Computed values

Task: estimate the ωB97X-D3(BJ) result for the transition state of the gas-phase ligand exchange Ru(acac)2(CO)2 + AlCl3 → Ru(acac)Cl(CO)2 + Al(acac)Cl2 (singlet path, step 2 of 2; acac: acetylacetonate).
Answer: Al-O distance (bond that the reaction forms) 1.83 Å and Al-O Mayer bond order (bond that the reaction forms) 1.08

Task: estimate the ωB97X-D3(BJ) result for the transition state of the gas-phase ligand exchange Cu(dmap)2 + AlH(CH3)2 → CuH(dmap) + Al(dmap)(CH3)2 (doublet path, step 2 of 2; dmap: 1-dimethylamino-2-propoxide).
Answer: Al-O distance (bond that the reaction forms) 1.81 Å and Al-O Mayer bond order (bond that the reaction forms) 1.15

Q: What does ωB97X-D3(BJ) give for the transition state of the gas-phase ligand exchange Rh(acac)(cod) + Al(CH3)2Cl → Rh(cod)Cl + Al(acac)(CH3)2 (singlet path, step 1 of 2; acac: acetylacetonate, cod: 1,5-cyclooctadiene)?
A: The Al-O distance (bond that the reaction forms) is 1.81 Å and the Al-O Mayer bond order (bond that the reaction forms) is 0.73.